First-principles data

interstitial O near the interface of orthorhombic HfO2(100) on amorphous SiO2 (1.2 Å into the amorphous SiO2 from interface 1, bonded to 2 O at charge +2, bonded to 1 Hf + 1 Si at charge -2) was studied in HSE (remark: one site in one model; shallow levels aren't counted; includes a wider rearrangement of the stack; the defect moves or rebonds away from this site; its depth differs with its charge), where its q_stable at E_F = E_VBM of orthorhombic HfO2 equals 2 e and its thermodynamically stable charge state at E_F = E_CBM of orthorhombic HfO2 equals -2 e.